Computed values

We ran transition-state theory on optB88-vdW//r²SCAN+rVV10 (no better than guessing on published processes) on the initial uptake of MoCl5 after the inhibitor pyridine (100 Pa; a layer with a one-molecule gap in each cell wherever it stays) on bare Mo(110) versus hydroxylated monoclinic ZrO2(-111), with 4.5 bridging OH per nm² (precursor at 10 Pa) (remark: r2SCAN+rVV10 missed its lab check on sticking probabilities; first steps on ideal surfaces, not a film's selectivity; this approach missed its lab check on selectivity; uptake on Mo(110) may be too high; uptake on ZrO2 may be too high) and found that its base-10 logarithm of the uptake rate on Mo(110) relative to ZrO2 at 250 °C is 0.0 and its base-10 logarithm of the uptake rate on Mo(110) relative to ZrO2 at 400 °C is -0.1.